{"compound": "tetragonal Ba2PtIrN2", "space_group": "P4/mmm, tetragonal", "method": "DFT (PBEsol)", "ρ_calc [g/cm³]": 9.13, "electronic DOS g(EF) [per eV per atom]": 0.30}
{"compound": "Ba2FeAuO5", "space_group": "Pmmm", "method": "r2SCAN meta-GGA", "ρ_calc [g/cm³]": 7.72, "formation energy with respect to competing phases [meV/atom]": 70, "cohesion energy [eV atom⁻¹]": 4.87, "electronic DOS g(EF) [per eV per atom]": 0.09}
{"compound": "antifluorite disodium oxide", "method": "r2SCAN+rVV10", "ρ_calc [g/cm³]": 2.50, "formation energy with respect to competing phases [meV/atom]": -392, "cohesion energy [eV atom⁻¹]": 3.09, "measured": "density 2.395 g/cm³, cohesive energy 210 kcal/mol (298 K)"}
{"compound": "monoclinic Ni4Ge3P9", "space_group": "Cm, monoclinic", "system": "without spin polarization", "method": "r2SCAN meta-GGA", "ρ_calc [g/cm³]": 4.93, "cohesion energy [eV atom⁻¹]": 4.07, "electronic DOS g(EF) [per eV per atom]": 0.284}
{"compound": "tetragonal ScWTcOs", "space_group": "P4/nmm, tetragonal", "method": "r2SCAN meta-GGA", "ρ_calc [g/cm³]": 13.55, "formation energy with respect to competing phases [meV/atom]": 32, "cohesion energy [eV atom⁻¹]": 6.89, "electronic DOS g(EF) [per eV per atom]": 0.24}
{"compound": "orthorhombic magnesium metagermanate", "space_group": "Pbca, orthorhombic", "method": "r2SCAN meta-GGA", "ρ_calc [g/cm³]": 4.27, "formation energy with respect to competing phases [meV/atom]": 6, "cohesion energy [eV atom⁻¹]": 5.17, "measured": "MgGeO3 (ilmenite, R-3): density 4.97 g/cm³"}
{"compound": "trigonal Sr3Cu2Be2As4", "space_group": "P-3m1, trigonal", "method": "r2SCAN meta-GGA", "ρ_calc [g/cm³]": 5.06, "formation energy with respect to competing phases [meV/atom]": 32, "cohesion energy [eV atom⁻¹]": 3.75, "electronic DOS g(EF) [per eV per atom]": 0.04}
{"compound": "hexagonal SrPtB", "space_group": "P-6m2, hexagonal", "method": "DFT (PBEsol)", "ρ_calc [g/cm³]": 8.72, "electronic DOS g(EF) [per eV per atom]": 0.61}
{"compound": "tetragonal Sr2Pd", "space_group": "I4/mmm, tetragonal", "method": "DFT (PBE)", "ρ_calc [g/cm³]": 4.44, "formation energy with respect to competing phases [meV/atom]": 76, "cohesion energy [eV atom⁻¹]": 2.71, "electronic DOS g(EF) [per eV per atom]": 0.66}
{"compound": "Bi2AsS2", "space_group": "C2/m", "method": "optB86b-vdW", "ρ_calc [g/cm³]": 7.21, "formation energy with respect to competing phases [meV/atom]": 25}
{"compound": "ZnP2S4", "space_group": "Cc", "method": "r2SCAN meta-GGA", "ρ_calc [g/cm³]": 2.66, "formation energy with respect to competing phases [meV/atom]": 83, "cohesion energy [eV atom⁻¹]": 3.22}
{"compound": "tetragonal Mg2Rh5BeB2", "space_group": "P4/mbm, tetragonal", "method": "r2SCAN meta-GGA", "ρ_calc [g/cm³]": 8.23, "formation energy with respect to competing phases [meV/atom]": -47, "cohesion energy [eV atom⁻¹]": 5.32, "electronic DOS g(EF) [per eV per atom]": 0.28}
{"compound": "monoclinic LiZn2O(BO3)", "space_group": "Pc, monoclinic", "method": "r2SCAN meta-GGA", "ρ_calc [g/cm³]": 4.29, "formation energy with respect to competing phases [meV/atom]": 47, "cohesion energy [eV atom⁻¹]": 4.81}
{"compound": "chalcopyrite copper gallium ditelluride", "method": "r2SCAN+rVV10", "ρ_calc [g/cm³]": 5.99, "formation energy with respect to competing phases [meV/atom]": -33, "cohesion energy [eV atom⁻¹]": 3.36, "measured": "density 5.99 g/cm³ (chalcopyrite), cohesive energy 3.239 eV per atom (heat of atomization)"}
{"compound": "orthorhombic strontium cerium oxide", "method": "r2SCAN meta-GGA", "ρ_calc [g/cm³]": 5.74, "formation energy with respect to competing phases [meV/atom]": 21, "cohesion energy [eV atom⁻¹]": 6.29, "measured": "density 5.81 g/cm³ (orthorhombic perovskite, 298 K, theoretical density from lattice parameters, X-ray diffraction)"}
{"compound": "orthorhombic disodium disulfide", "space_group": "Immm, orthorhombic", "method": "r2SCAN meta-GGA", "ρ_calc [g/cm³]": 1.96, "formation energy with respect to competing phases [meV/atom]": 42, "cohesion energy [eV atom⁻¹]": 2.98, "measured": "Na2S2 (α, Na2O2 type, P-62m): density 2.01 g/cm³"}